First-principles data

We ran revM06 on BeCd3Te4 (P-43m) and found that its calculated widest gap near the Fermi level is 3.501 eV and its calculated gap between filled and empty levels is 3.501 eV.
When a neutral O vacancy (site 3 of 5) in ScAgH4Cr2O10 (P-1) (36-atom cell) is calculated with HSE06 (remark: doubtful), the calculated widest gap near the Fermi level is 2.208 eV.
We ran optB88-vdW on gamma-yttrium disilicate and found that its calculated widest gap near the Fermi level is 5.050 eV and its calculated gap between filled and empty levels is 5.050 eV.
We ran DD-r²SCANH on a neutral Se vacancy in BeZn3S2Se2 (Cmm2) (32-atom cell) and found that its calculated widest gap near the Fermi level is 3.542 eV and its calculated gap between filled and empty levels is 3.542 eV.
When a neutral vacancy on the oxygen sublattice (VO) (3-fold site) in PbZr3O8 (I-42m) (24-atom simulation cell) is calculated with r²SCAN+rVV10, the calculated widest gap near the Fermi level is 1.394 eV and the calculated gap between filled and empty levels is 1.394 eV.
We ran HSEsol on chalcopyrite zinc tin phosphide (I-42d) and found that its calculated widest gap near the Fermi level is 1.613 eV and its calculated gap between filled and empty levels is 1.613 eV. Experiment gives ZnSnP2 (I-42d) a band gap of 1.45 eV (298 K).
When Ca substituting for Sr in BaSr2AlO4F (I4/mcm) (1 in 8) is calculated with HSE06, the calculated widest gap near the Fermi level is 6.134 eV and the calculated gap between filled and empty levels is 6.134 eV.
When a neutral Se vacancy (site 3 of 5) in MgZn5SSe5 (Pm) (24-atom cell) is calculated with sX-LDA, the calculated widest gap near the Fermi level is 1.534 eV and the calculated gap between filled and empty levels is 1.534 eV.